Computed values

Crystal & Space group & Case & Functional & Remark & Result \\
\hline
HZO & Pc, No. 7 & Rh substitutional on Hf (Rh_{Hf}), an ordered alloy, in its lowest form at each charge & HSE06 & the supercell may bias an open shell's anisotropy; not checked against measurements & ε(0/-1) − E_VBM at ΔV/V = -1.5% (hydrostatic) 1.951 eV; ε(0/-1) − E_VBM at ΔV/V = +1.5% (hydrostatic) 1.885 eV; CTL (0/-1) referenced to the valence band edge, -2% in-plane biaxial strain on (001) 1.924 eV; CTL (0/-1) referenced to the valence band edge, +2% in-plane biaxial strain on (001) 1.912 eV; (0/-1) charge transition level above the VBM at -1% strain under uniaxial stress along [100] 1.887 eV; (0/-1) charge transition level above the VBM at +1% strain under uniaxial stress along [100] 1.944 eV \\
zirconium disilicide & Cmcm, No. 63 & Zr_Si-V_Si pair & RPBE & the same calculation in r2SCAN missed its lab check on diffusion in compounds & defect formation energy (effective), E_f^eff, for the on-stoichiometry crystal at 300 °C 3.94 eV \\
interstitial H near the SiO2/Si0.5Ge0.5(001) interface, with Si0.5Ge0.5 strained to match Si & - & 5.6 Å into the amorphous SiO2 from interface 1, bonded to 1 O at charge +1, bonded to 1 Si at charge -1 & HSE06 & one site in one model; its depth differs with its charge; this method missed its lab check; includes rebonding & mass-weighted atomic displacement on charge capture or emission, ΔQ (+1/-1) 8.0 amu^½ Å \\
the aqueous cleavage of the Si-N bond of Si(NH2)2F-NHSiH3 (a cluster model of silicon nitride) by HO2⁻ (keeping its O-O bond) & - & 3 further explicit waters, etchant at 1 mol/L, associative path & ωB97M-V/SMD//B3LYP-D4 & this method missed its lab check; in ωB97M-V/SMD it lies below a neighboring minimum, so is no barrier from that side & Gibbs free energy of the second transition state (H transfer) relative to the separated reactants at 25 °C 26.5 kJ mol⁻¹ \\
Ru(0001) with one hcp-bound O atom per four top-layer Ru atoms (2×2 periodicity) & - & C atom (in C2H6N; bonded to 3 H and N; C-N 1.47 Å) of the adsorbed product of the step SiMe3(NMe2) → SiMe3* + NMe2*, coverage 0.99 per nm² & RPBE ΔSCF on r2SCAN+rVV10 geometries & not checked against measurements; the product may have lower forms & C 1s core-level shift vs. C bound to 3 H and N in gas-phase DMATMS after adding the work function of the adsorbate-free surface -0.90 eV \\
a-Si3N4 surface bearing 4.3 NH2 groups and 4.3 NH groups per nm² & - & Hf(NO3)4 adsorbed on a full inhibitor layer of acetic acid (bound by AcOH + NH2* → C2H3O2* + NH3; 4.3 per nm²), 1.16 nm² cell & transition-state theory on HSE06-D3(BJ)//r2SCAN+rVV10 & not checked against measurements; one patch of a glass that a learned potential made; the slab has a lower form; with estimated vibrations & Arrhenius E_des for intact molecular desorption at 250 °C 1.09 eV; log10(k_des/s⁻¹) for molecular desorption at 150 °C 7.6; log10(k_des/s⁻¹) for molecular desorption at 250 °C 10.1; log10(k_des/s⁻¹) for molecular desorption at 350 °C 11.8 \\
initially bare AlN(10-10), after replacing 3.2 N per nm² by 3 F each & - & reaction N(surface) + 3/2 F2(g) → 3 F(surface) + 1/2 N2(g), 0.93 nm² cell & RPBE//r2SCAN+rVV10 & not checked against measurements & coverage-averaged reaction energy, 0 → this coverage -12.66 eV \\
polar orthorhombic (Pca21) HfO2 with Sc on 6.25% of the cation sites and compensating vacancies on 1.56% of the O sites & - & (001) film at -1% biaxial strain, one quasi-random Hf30Sc2O63 cell, single domain, axis 1 the long one and 3 along the polarization as counted from fluorite & r2SCAN+rVV10 & - & frozen-ion piezoelectric stress coefficient e33 0.61 C/m2; internal-relaxation part of the piezoelectric stress coefficient e33 -1.58 C/m2; clamped-ion elastic stiffness constant c33 459 GPa \\
amorphous Al2O3 with 7.2 OH per nm² & - & reaction CHO2* + H* → H2 + CO2* at a full inhibitor layer of HCOOH (bound by HCOOH + OH* → CHO2* + H2O; 4.5 per nm²), 1.11 nm² cell & rev-vdW-DF2//r2SCAN+rVV10 & r2SCAN+rVV10 missed its lab check on layers' densities and losses; one patch of a glass that a learned potential made; the initial surface has a lower form; the slab has a lower form & kinetic barrier 1.79 eV \\
3R-molybdenum disulphide & - & interstitial N (N_{i}) & DD-RSH-CAM & a lower state may be missing; this method missed its lab check & transition level ε(-1/0) measured from the VBM 0.61 eV; transition level ε(-1/0) measured down from the CBM 0.77 eV \\
amorphous InGaZnO4 & - & reaction Ga-O + HF → Ga-F + H-O of one molecule with one Ga-O bond, lowest found in a search over such bonds & rev-vdW-DF2 on r2SCAN+rVV10 geometries & the same calculation in r2SCAN+rVV10 missed its lab check on reaction energies; a learned potential made the glass; the search is unsure in glasses with a metal; the attacked bond doesn't fully break & product-state energy with the free molecule plus empty glass as the zero of energy (negative = more stable) -1.05 eV \\
HBr/MgO(100) (8.5 molecules nm⁻² adsorbed on the clean surface) & - & 1.41 nm² cell & r2SCAN+rVV10 & a rebuilt layer, which a real surface needn't reach; from a provisional projection & ICOHP(H-O), mean for added H bonded to 1 O -9.47 eV; ICOBI-derived mean bond order of H–O bonds formed by added H having 1 O in the first coordination shell 0.78 \\